La2ZrIr4Ga3 [#115] / r²SCAN / unscreened free-electron (Drude) plasma energy: 2.66 eV / smallest principal value of unscreened ħω_p: 2.18 eV / lowest plasmon frequency: 13.69 eV / solar absorptance α_s (opaque): 47 % / daylight transmittance of a 10 nm film: 25 % / width of the energy range where the principal components of Re ε differ in sign: 0.00 eV
La2Pd2Pt4P [#139] / r²SCAN / unscreened free-electron (Drude) plasma energy: 4.05 eV / smallest principal value of unscreened ħω_p: 2.46 eV / lowest plasmon frequency: 11.27 eV / −Re(ε)/Im(ε) at a wavelength of 633 nm: 0.12 / solar absorptance α_s (opaque): 45 % / daylight transmittance of a 10 nm film: 34 %
Mg4GaSi3 [#25] / r²SCAN / unscreened free-electron (Drude) plasma energy: 4.75 eV / smallest principal value of unscreened ħω_p: 3.95 eV / lowest plasmon frequency: 14.66 eV / solar absorptance α_s (opaque): 47 % / daylight transmittance of a 10 nm film: 22 % / width of the energy range where the principal components of Re ε differ in sign: 0.00 eV
MoSi [P4/nmm] / r²SCAN / unscreened free-electron (Drude) plasma energy: 3.84 eV / smallest principal value of unscreened ħω_p: 3.48 eV / lowest plasmon frequency: 22.69 eV / solar absorptance α_s (opaque): 46 % / daylight transmittance of a 10 nm film: 18 % / width of the energy range where the principal components of Re ε differ in sign: 0.00 eV
LaZn11Ge [C2/m] / r²SCAN / unscreened free-electron (Drude) plasma energy: 5.36 eV / smallest principal value of unscreened ħω_p: 4.78 eV / lowest plasmon frequency: 12.57 eV / −Re(ε)/Im(ε) at a wavelength of 633 nm: 0.51 / solar absorptance α_s (opaque): 27 % / daylight transmittance of a 10 nm film: 12 %
BaRh2B2 [#70] / r²SCAN / unscreened free-electron (Drude) plasma energy: 2.45 eV / smallest principal value of unscreened ħω_p: 2.22 eV / lowest plasmon frequency: 12.46 eV / solar absorptance α_s (opaque): 53 % / daylight transmittance of a 10 nm film: 25 % / width of the energy range where the principal components of Re ε differ in sign: 0.00 eV
Sr2Rh3AgBi4 [#115] / r2SCAN+rVV10 / unscreened free-electron (Drude) plasma energy: 3.97 eV / smallest principal value of unscreened ħω_p: 2.97 eV / lowest plasmon frequency: 13.12 eV / −Re(ε)/Im(ε) at a wavelength of 633 nm: 0.37 / solar absorptance α_s (opaque): 44 % / daylight transmittance of a 10 nm film: 48 %
CrMn2Fe5 [#139] / r²SCAN / unscreened free-electron (Drude) plasma energy: 4.02 eV / lowest plasmon frequency: 9.00 eV / −Re(ε)/Im(ε) at a wavelength of 633 nm: 0.23 / solar absorptance α_s (opaque): 38 % / daylight transmittance of a 10 nm film: 24 % / width of the energy range where the principal components of Re ε differ in sign: 0.00 eV
La5Se5S [#12] / r2SCAN+rVV10 / unscreened free-electron (Drude) plasma energy: 3.42 eV / smallest principal value of unscreened ħω_p: 2.74 eV / lowest plasmon frequency: 1.58 eV / width of the transparency window above the plasmon: 0.26 eV / solar absorptance α_s (opaque): 64 % / daylight transmittance of a 10 nm film: 79 %
Y6SbP2Se3 [#12] / r²SCAN / unscreened free-electron (Drude) plasma energy: 3.31 eV / smallest principal value of unscreened ħω_p: 2.68 eV / lowest plasmon frequency: 1.65 eV / width of the transparency window above the plasmon: 0.00 eV / solar absorptance α_s (opaque): 58 % / daylight transmittance of a 10 nm film: 67 %
Zr5Ga6 [Cmmm] / r²SCAN / unscreened free-electron (Drude) plasma energy: 3.39 eV / smallest principal value of unscreened ħω_p: 2.60 eV / lowest plasmon frequency: 15.72 eV / solar absorptance α_s (opaque): 49 % / daylight transmittance of a 10 nm film: 30 % / width of the energy range where the principal components of Re ε differ in sign: 0.00 eV
Ca3Ag2Zn9 [Immm] / r²SCAN / unscreened free-electron (Drude) plasma energy: 4.76 eV / smallest principal value of unscreened ħω_p: 4.35 eV / lowest plasmon frequency: 10.78 eV / −Re(ε)/Im(ε) at a wavelength of 633 nm: 1.1 / solar absorptance α_s (opaque): 27 % / daylight transmittance of a 10 nm film: 28 %